Simulation summary

Crystal, Case, Method, Remark, ⁶⁷Zn Fermi contact coupling constant [MHz], ⁶⁷Zn hyperfine principal value (smallest in magnitude) [MHz], Zinc-67 principal hyperfine parameter A of intermediate magnitude [MHz], Largest-magnitude principal value of the ⁶⁷Zn hyperfine tensor [MHz]
amorphous Ga-Zn oxide (Ga:Zn = 1:2), "Zn atom (neighbours O at 1.91, 1.93, 2.11 and 2.48 Å; nearest metal Ga at 2.87 Å; 1.88 Å from the defect) at an O vacancy (charge +1; the missing O was bonded to 1 Ga and 2 Zn; nearest metals Ga at 1.6 Å, Zn at 1.9 Å, Zn at 2.1 Å, Ga at 2.9 Å and Zn at 3.4 Å)", HSE06 on r2SCAN geometries, not checked against measurements; a learned potential made the glass; the isotropic part lacks core polarization; this form is never the stable one in HSE06, 27.9, 18.2, 24.3, 41.4
amorphous InGaZnO4 of low density (5.24 g/cm³), "Zn atom (neighbours O at 1.96, 2.05, 2.06 and 2.07 Å; nearest metal In at 3.10 Å; 2.22 Å from the defect) at an O vacancy with one H 2.5 Å away (charge 0; as H on metal; the missing O was bonded to 1 In, 1 Ga and 1 Zn; the metals nearest to the vacant site are In at 2.0 Å, Zn at 2.2 Å, In at 2.6 Å, Ga at 3.1 Å and Zn at 3.1 Å)", LAK on r2SCAN geometries, not checked against measurements; a learned potential made the glass; the isotropic part lacks core polarization; this form is never the stable one in HSE06, 16.3, 10.7, 11.4, 26.7